Compound  Space group  Theory  Result
HfTiC2  Pmmn  PET-MAD-S 1.6 (machine-learned potential)  bulk modulus B 223 GPa
ordered Sn0.5Ge0.5  P2/c  GGA-PBE  density of states within about 0.2 eV of the Fermi energy 0.453 states/eV per atom; Fermi velocity averaged over the Fermi surface 10.47 10⁵ m/s